{"formula": "Rb3Fe(PO4)2", "sg": "C2/m", "xc": "r²SCAN+U shifted to the HSE06 gap", "onset of direct absorption at 1 per μm [eV]": 3.54, "computed onset above band gap [eV]": 0.09, "onset of direct absorption at 10 per μm [eV]": 3.71, "direct absorption at 589 nm [per μm]": 0.00, "efficiency of an ideal solar cell 0.5 μm thick by direct absorption [%]": 1.2}